crystal  case  method  remark  charge state stable throughout the band gap of In0.5Ga0.5As [e]
interstitial H near the interface of pseudomorphic In0.5Ga0.5As on InP(001)  3.4 Å into the InP from interface 1, bonded to 1 P at charge +1, bonded to 1 In at charge -1  HISS  one site in one model; shallow levels aren't counted; its depth differs with its charge  1
V_O near the Al2O3/In0.5Ga0.5As(001) interface (As-terminated In0.5Ga0.5As)  in amorphous Al2O3, 5.2 Å from interface 1, where the upper (001) face of In0.5Ga0.5As, terminated by As, meets Al2O3  r2SCAN  one site in one model; shallow levels aren't counted; a lower structure may be missing  2